MoNiRu (No. 187)
functional: SevenNet-0 (machine-learned potential)
volume: 13.5 Å³ per atom

Mo<sub>2</sub>Sn<sub>3</sub>Sb (No. 42)
functional: DFT (PBEsol)
lowest optical phonon at the zone centre (negative if imaginary): 107.9 cm⁻¹